Q: What does PBEsol+D3 give for ordered AlAs0.75Sb0.25 (Cm, #8) (+1% (010) biaxial strain)?
A: The hole effective mass (harmonic mean over directions) is 0.198 mₑ.

Q: What does DFT (PBEsol) give for InAl5P2As4 (Pmm2, #25) (+2.4% (010) biaxial strain)?
A: The hole effective mass (harmonic mean over directions) is 0.222 mₑ, the strain energy is 11.76 meV atom⁻¹ and the mean in-plane stress (negative in compression) is 3.410 GPa.